| Formula | Case | Theory | Result |
|---|---|---|---|
| bimolecular gas-phase exchange InCl3 + Si2H6 → InHCl2 + SiH3SiH2Cl | - | ωB97X-D3(BJ) | In-H distance (new bond in the first product) 1.69 Å; In-H Mayer bond order (new bond in the first product) 0.95; Hirshfeld charge on the In in the first product 0.62 e; Si-Cl distance (new bond in the second product) 2.06 Å; Si-Cl Mayer bond order (new bond in the second product) 1.11; Hirshfeld charge on the Si at the reaction site in the second product 0.25 e |
| gaseous [InH2F]2 | - | PBE0-D3(BJ) | In-H distance (centre to ligand) 1.700 Å; In-F distance (centre to ligand) 2.139 Å; intrinsic atomic orbital charge on the central In 0.93 e; Bader charge on the central In 1.43 e; distance between the two central atoms 3.366 Å |
| gaseous InH2(NHtBu)⁻ | doublet, anion of: (tert-butylamido)dihydridoindium | ωB97X-D3(BJ) | In-H distance (center to ligand) 1.789 Å; In-N distance 2.145 Å; H-In-H angle 113 degrees; smallest H-In-N angle 102 degrees; largest H-In-N angle 109 degrees |
| bimolecular gas-phase exchange In(CH3)3 + SiH2Cl2 → InH(CH3)2 + SiHCl2CH3 | - | ωB97X-D3(BJ) | In-H distance (new bond in the first product) 1.74 Å; In-H Mayer bond order (new bond in the first product) 0.93; Hirshfeld charge on the In in the first product 0.55 e; Si-C distance (new bond in the second product) 1.85 Å; Si-C Mayer bond order (new bond in the second product) 1.15; Hirshfeld charge on the Si in the second product 0.36 e |
| gaseous InH3(PMe3) | - | PBE0-D3(BJ) | In-H distance (centre to ligand) 1.740 Å; In-P distance (centre to ligand) 2.665 Å; intrinsic atomic orbital charge on the central In 0.20 e; Bader charge on the central In 1.02 e |
| gaseous InH3(PH3) | name: trihydrido(phosphine)indium | ωB97X-D3(BJ) | In-H distance (center to ligand) 1.728 Å; In-P distance 2.730 Å; H-In-H angle 119 degrees; H-In-P angle 96 degrees |
| gaseous InH(OH)⁻ | singlet, anion of: hydrido(hydroxo)indium | ωB97X-D3(BJ) | In-H distance (center to ligand) 1.925 Å; In-O distance 2.121 Å; H-In-O angle 92 degrees |
| gaseous InH2Et⁻ | doublet, anion of: ethyldihydridoindium | ωB97X-D3(BJ) | In-H distance (center to ligand) 1.794 Å; In-C distance (center to ligand) 2.227 Å; C-In-H angle 109 degrees; H-In-H angle 110 degrees |
| gaseous InHFCl | name: chlorofluorohydridoindium | ωB97X-D3(BJ) | In-H distance 1.683 Å; In-F distance 1.942 Å; In-Cl distance 2.297 Å; Cl-In-F angle 109 degrees; Cl-In-H angle 129 degrees; F-In-H angle 122 degrees |
| gaseous InH(NEtMe)⁺ | singlet, cation of: (ethylmethylamido)hydridoindium | ωB97X-D3(BJ) | In-H distance (center to ligand) 1.647 Å; In-N distance 1.926 Å; H-In-N angle 178 degrees |